{"compound": "PbVO2H", "space_group": "P4/mmm", "method": "PBEsol", "density of states within about 0.4 eV of the Fermi energy [states/eV per atom]": 0.495, "maximum atom-resolved spin moment [μ_B]": 0.921}
{"compound": "MgCdRh8Zn4Si2", "space_group": "I4/mmm", "system": "shear strain of +4.5% between the [001] and [100] directions", "method": "r2SCAN", "density of states within about 0.4 eV of the Fermi energy [states/eV per atom]": 0.315, "total energy per atom referenced to zero strain [meV atom⁻¹]": 8.914, "shear stress τ [GPa]": 4.640}
{"compound": "Hf2Zr2S5Te3", "space_group": "Pm", "system": "-3.6% uniaxial deformation along [001]", "method": "HSE06+D3(BJ)", "density of states within about 0.4 eV of the Fermi energy [states/eV per atom]": 0.085}
{"compound": "Fr8Pd4SbP3", "space_group": "Imm2", "method": "PBEsol", "density of states within about 0.4 eV of the Fermi energy [states/eV per atom]": 0.531}
{"compound": "C18H12CuS12", "space_group": "P-1", "system": "-0.75% biaxial strain in the (010) plane", "method": "rVV10", "density of states within about 0.4 eV of the Fermi energy [states/eV per atom]": 0.141, "total energy per atom referenced to zero strain [meV atom⁻¹]": 0.174, "mean in-plane normal stress in the tension-positive convention [GPa]": -0.263}
{"compound": "La3Ag2NiGa2Sn", "space_group": "Ima2", "method": "PBEsol", "density of states within about 0.4 eV of the Fermi energy [states/eV per atom]": 0.680, "ΔE vs. Amm2 order [meV atom⁻¹]": 3.046}
{"compound": "NiVO4 (nickel vanadium oxide)", "space_group": "P2/c", "system": "ε = -2.25% along [010], all other strain components zero", "method": "r2SCAN", "density of states within about 0.4 eV of the Fermi energy [states/eV per atom]": 0.270, "DOS spin polarization near E_F [%]": 84.00, "maximum atom-resolved spin moment [μ_B]": 0.876, "total energy per atom referenced to zero strain [meV atom⁻¹]": 5.190, "longitudinal stress in uniaxial tension (+) or compression (−) [GPa]": -7.905}
{"compound": "TiMo2TaS8 (titanium molybdenum tantalum sulfide)", "space_group": "P-6m2", "method": "GFN1-xTB (tight binding)", "remark": "doubtful: it relaxed to a cell whose proportions differ from the given one's by over 8%", "density of states within about 0.4 eV of the Fermi energy [states/eV per atom]": 0.416}
{"compound": "VMo3S7Se", "space_group": "Cm", "method": "optB88-vdW", "density of states within about 0.4 eV of the Fermi energy [states/eV per atom]": 0.308}
{"compound": "intermetallic SrPd6Bi", "space_group": "Cmmm", "method": "r2SCAN", "density of states within about 0.4 eV of the Fermi energy [states/eV per atom]": 0.397}
{"compound": "Rh2AgGe (rhodium silver germanide)", "space_group": "P4/mmm", "system": "ordered P4/mmm structure with 33% unlike-atom pairs", "method": "r2SCAN", "density of states within about 0.4 eV of the Fermi energy [states/eV per atom]": 0.449, "ΔE vs. Fm-3m order [meV atom⁻¹]": -86.07}
{"compound": "Fe14AlGe (iron aluminum germanide)", "space_group": "Cmmm", "method": "HSE06", "density of states within about 0.4 eV of the Fermi energy [states/eV per atom]": 0.402, "DOS spin polarization near E_F [%]": -42.95, "maximum atom-resolved spin moment [μ_B]": 3.086}
{"compound": "Mn3NP", "space_group": "Cmcm", "system": "opposite spins on successive (100) layers", "method": "r2SCAN+rVV10", "density of states within about 0.4 eV of the Fermi energy [states/eV per atom]": 0.391, "maximum atom-resolved spin moment [μ_B]": 3.400, "energy relative to the FM-initialized state [meV per Mn atom]": -164.0}
{"compound": "MoN (molybdenum nitride)", "space_group": "I4/mmm", "system": "in the CrN lattice", "method": "optB86b-vdW", "density of states within about 0.4 eV of the Fermi energy [states/eV per atom]": 0.660}
{"compound": "SrCoPdO6 (strontium cobalt palladium oxide)", "space_group": "P-31m", "system": "+2% uniaxial deformation along [0001]", "method": "r2SCAN", "remark": "doubtful", "density of states within about 0.4 eV of the Fermi energy [states/eV per atom]": 0.471, "DOS spin polarization near E_F [%]": -0.07, "total energy per atom referenced to zero strain [meV atom⁻¹]": -6.416}
{"compound": "SrCa2CuSi2O8", "space_group": "P-3m1", "method": "BLYP", "remark": "doubtful: the run may have ended in a false, metastable or unconverged electronic or spin state", "density of states within about 0.4 eV of the Fermi energy [states/eV per atom]": 0.330, "maximum atom-resolved spin moment [μ_B]": 0.000}
{"compound": "ScICl", "space_group": "P1", "system": "under biaxial strain of +1.5% in the (001) plane", "method": "r2SCAN+rVV10", "remark": "doubtful: the average over energy may be far from the value at the Fermi level itself, and can even change the other way", "density of states within about 0.4 eV of the Fermi energy [states/eV per atom]": 0.561}
{"compound": "C4N5O3", "space_group": "P-1", "system": "at 4.5 gigapascals", "method": "r2SCAN+D4", "density of states within about 0.4 eV of the Fermi energy [states/eV per atom]": 0.191}
{"compound": "Zr4Mo4SiGe3", "space_group": "Pm", "method": "BLYP", "density of states within about 0.4 eV of the Fermi energy [states/eV per atom]": 0.495}
{"compound": "intermetallic Ti5Pb3", "space_group": "P63/mcm", "system": "+1.2% uniaxial deformation along [0001]", "method": "vdW-DF", "density of states within about 0.4 eV of the Fermi energy [states/eV per atom]": 1.081}
{"compound": "Nb4CoPt3Al4", "space_group": "Pm", "system": "-2.4% uniaxial strain along [010]", "method": "vdW-DF2", "density of states within about 0.4 eV of the Fermi energy [states/eV per atom]": 0.620}
{"compound": "lacunar spinel Ti4GaS8", "method": "optB86b-vdW", "density of states within about 0.4 eV of the Fermi energy [states/eV per atom]": 0.665}
{"compound": "HfMo3S6Te2", "space_group": "P3m1", "method": "optB86b-vdW", "density of states within about 0.4 eV of the Fermi energy [states/eV per atom]": 0.188}
{"compound": "GeSe2", "space_group": "Pbcn", "method": "PBEsol", "density of states within about 0.4 eV of the Fermi energy [states/eV per atom]": 0.166}